DD-RSH-CAM gives bismuth-site nickel in paraguanajuatite (Bi2Se3) (remark: this charge state isn't settled) a distance from the Ni atom to its nearest neighbour, Se (charge -1) of 2.64 Å and a displacement of the Ni atom from the lattice site (charge -1) of 0.20 Å.